DFT results

| crystal | case | functional | remark | result |
|---|---|---|---|---|
| gas-phase reaction Rh(C2H4)2Cp + CH3CH2OH = Rh(CH3CH2O)(C2H4)2 + CpH | - | r²SCAN-D4//ωB97X-D3(BJ) | the same calculation in ωB97M-V missed its lab check on transition metals' reaction enthalpies | reaction enthalpy at 298 K 149.2 kJ/mol |
| exchange reaction RhCl3(g) + GeH4(g) → RhHCl2(g) + GeH3Cl(g) | - | PW6B95-D3(BJ)//ωB97X-D3(BJ) | not checked against measurements; a ground state's spin is unsure | reaction enthalpy at 298 K -82.8 kJ/mol |
| gas-phase protolysis Rh(EtCp)(cod) + CH3OH → Rh(CH3O)(cod) + EtCpH | EtCpH: 1-ethylcyclopentadiene, cod: 1,5-cyclooctadiene | ωB97M-V//ωB97X-D3(BJ) | this method missed its lab check on transition metals' reaction enthalpies | reaction enthalpy at 298 K 165.9 kJ/mol; Gibbs energy of reaction at 100 °C and 1 bar 155.5 kJ/mol; Gibbs energy of reaction at 200 °C and 1 bar 152.5 kJ/mol; Gibbs energy of reaction at 300 °C and 1 bar 149.4 kJ/mol; Gibbs energy of reaction at 400 °C and 1 bar 146.4 kJ/mol |
| gas-phase conversion of NiCl2 to Ni(SiCl3)Cl via silylation by SiHCl3 with release of HCl | - | PBE0-D3(BJ)//ωB97X-D3(BJ) | not checked against measurements; an atom bridges the metal and another atom in the product | reaction enthalpy at 298 K 99.2 kJ/mol |
| gas-phase protolysis Pt(CH3)Cp(OH)2 + H2O → PtCp(OH)3 + CH4 | - | r²SCAN-D4//ωB97X-D3(BJ) | the same calculation in ωB97M-V missed its lab check on transition metals' reaction enthalpies | reaction enthalpy at 298 K 13.3 kJ/mol |
| gas-phase abstraction reaction between Rh(EtCp)(CO)2 and CH3 yielding Rh(cyclo[C(CHCH3)CHCHCHCH])(CO)2 plus CH4 | - | r²SCAN-D4//ωB97X-D3(BJ) | the same calculation in ωB97M-V missed its lab check on transition metals' reaction enthalpies | reaction enthalpy at 298 K -78.2 kJ/mol |
| gas-phase insertion Ti(CH3)2Cp2 + SiCl2 → Ti(SiCl2CH3)(CH3)Cp2 | - | PBE0-D3(BJ)//ωB97X-D3(BJ) | the same calculation in ωB97M-V missed its lab check on transition metals' reaction enthalpies | reaction enthalpy at 298 K -258.2 kJ/mol |
| the gas-phase oxidative addition Ir(hfac)(CO) + Si2H6 → Ir(SiH3)2(hfac)(CO) | hfac: hexafluoroacetylacetonate | ωB97M-V//ωB97X-D3(BJ) | this method missed its lab check on transition metals' reaction enthalpies | reaction enthalpy at 298 K -292.5 kJ/mol; Gibbs energy of reaction at 100 °C and 1 bar -231.4 kJ/mol; Gibbs energy of reaction at 200 °C and 1 bar -214.2 kJ/mol; Gibbs energy of reaction at 300 °C and 1 bar -197.1 kJ/mol; Gibbs energy of reaction at 400 °C and 1 bar -180.0 kJ/mol |